{"formula": "NbN on nitride planes Al·Al·Al·Al·Ga·Al·Al·Ga·Al·Al·Ga·Al on GaN at −2.4% strain, In in channel plane 2", "xc": "PBE", "remark": "planes in order from the GaN", "ns [10¹²/cm²]": 17.5, "average barrier height [eV]": 1.59, "minimum buckling height of the nitride planes [angstrom]": 0.61, "depth of the channel electron gas [angstrom]": 3.80, "subband level spacing ΔE_sub [eV]": 1.04}